Computed values

At the r2SCAN+rVV10 level, the 180° domain wall on (010) in polar orthorhombic (Pca21) ZrO2 (with the tetragonal pattern reversed and the polar layers shifted by half a cell, strained across the polar axis by 0% along a and -3% along b) (remark: not checked against measurements) shows a domain wall energy of 189.8 mJ/m², a barrier for rigid one-step wall motion, O staying in its cation tetrahedron of 513.2 mJ/m², a threshold electric field for barrierless motion of the entire domain wall at 0 K (O stays in its cation tetrahedron) of 25 MV/cm, a change in polarization across the wall, with oxygen staying in its cation tetrahedron of 120.8 μC/cm² and an expansion across the domain wall of 7 pm.
At the HSE06 on r2SCAN+rVV10 geometries level, a 180° domain wall on the (010) plane of Pca2_1 HfO2 (with the tetragonal pattern reversed and the polar layers shifted by half a cell, strained across the polar axis by 0% along a and -1.5% along b) (remark: not checked against measurements; the cell's two walls differ) shows a domain wall energy of 277.3 mJ/m² and a barrier for rigid one-step wall motion, O staying in its cation tetrahedron of 549.0 mJ/m².
At the HSE06 on r2SCAN+rVV10 geometries level, the 180° DW on (10-10) in wurtzite-type Al0.926Zn0.037Ti0.037N (the zigzag inversion boundary IDB*, one random arrangement of 216 sites) (remark: not checked against measurements) shows a domain wall energy of 227 mJ/m² and an average barrier to domain-wall displacement by one step with the wall constrained to stay planar of 485 mJ/m².
At the PBEsol on r2SCAN+rVV10 geometries level, the 180° domain wall on (11-20) in wurtzite Al0.667Mg0.167Ti0.167N (the armchair inversion boundary, one random arrangement of 240 sites) (remark: not checked against measurements) shows a domain wall energy of 239 mJ/m² and an average barrier to domain-wall displacement by one step with the wall constrained to stay planar of 146 mJ/m².
According to r2SCAN+rVV10, the 180° DW on (11-20) in wurtzite-type Ga0.683Sc0.317N (the armchair inversion boundary, one random arrangement of 240 sites) (remark: not checked against measurements) has a domain wall energy of 277 mJ/m² and an average barrier to domain-wall displacement by one step with the wall constrained to stay planar of 180 mJ/m².
According to LDA on r2SCAN+rVV10 geometries, the 180° DW on (10-10) in wurtzite-type Al0.741Sc0.130Y0.130N (the zigzag inversion boundary IDB*, one random arrangement of 216 sites) (remark: not checked against measurements) has a domain wall energy of 155 mJ/m² and an average barrier to domain-wall displacement by one step with the wall constrained to stay planar of 366 mJ/m².
At the PBEsol level, the 180° DW on (11-20) in wurtzite-type ZnO (the armchair inversion boundary, at -1% biaxial strain across the polar axis) (remark: not checked against measurements) shows a domain wall energy of 198.6 mJ/m², an areal energy barrier for rigid domain-wall motion by one step of 150.1 mJ/m² and a polarization change from one side of the DW to the other of 179.2 μC/cm².
According to LDA on r2SCAN+rVV10 geometries, the 180° DW on (21-30) in wurtzite-type MgS (an IDB* with a kink every 2½ cells, whose step moves those kinks, at -3% biaxial strain across the polar axis) (remark: not checked against measurements) has a domain wall energy of 130.6 mJ/m² and an areal energy barrier for rigid domain-wall motion by one step of 94.0 mJ/m².
According to r2SCAN+rVV10, the 180° DW on (31-40) in wurtzite-type AlN (an IDB* with a kink every 3½ cells, whose step moves those kinks, at +1% biaxial strain across the polar axis) (remark: not checked against measurements) has a domain wall energy of 271.6 mJ/m², an areal energy barrier for rigid domain-wall motion by one step of 132.8 mJ/m², a depinning field for rigid motion of the whole domain wall at 0 K of 25 MV/cm and a polarization change from one side of the DW to the other of 260.3 μC/cm².
At the r2SCAN level, the 180° DW on (10-10) in wurtzite-type LiI (the zigzag inversion boundary IDB*, at -3% biaxial strain across the polar axis) (remark: not checked against measurements) shows a domain wall energy of 30.6 mJ/m², an areal energy barrier for rigid domain-wall motion by one step of 76.7 mJ/m² and a polarization change from one side of the DW to the other of 48.6 μC/cm².
According to r2SCAN+rVV10, the 180° DW on (10-10) in wurtzite-type Al0.833Ca0.083Hf0.083N (the zigzag inversion boundary IDB*, one random arrangement of 216 sites) (remark: not checked against measurements) has a domain wall energy of 192 mJ/m² and an average barrier to domain-wall displacement by one step with the wall constrained to stay planar of 402 mJ/m².
According to r2SCAN+rVV10, the 180° DW on (10-10) in wurtzite-type Al0.417Ga0.583N (the zigzag inversion boundary IDB*, one random arrangement of 216 sites) (remark: not checked against measurements) has a domain wall energy of 318 mJ/m² and an average barrier to domain-wall displacement by one step with the wall constrained to stay planar of 565 mJ/m².